Simulation summary

bare Cu(111), surface Cu atom (bonded to 9 Cu, and to Cl of the adsorbate; level with the adsorbate-free surface's top heavy atom; one of 10 alike) beside reacted SnCl4 (split into Cl2Sn (on Cu) and 2 × Cl (on Cu)), coverage 1.14 per nm²
functional: r²SCAN ΔSCF on r²SCAN+rVV10 geometries
remark: its lab check passed, but had no case like this; other products may be lower
core-level Cu 2p3/2 binding energy (from the Fermi level, calibrated to one measured line): 932.62 eV
core-level Cu 2p3/2 binding-energy shift (relative to the substrate's own line): -0.19 eV
initial-state part of the Cu 2p3/2 shift (relative to the substrate's own line): -0.37 eV
final-state (screening) part of the Cu 2p3/2 shift (relative to the substrate's own line): 0.18 eV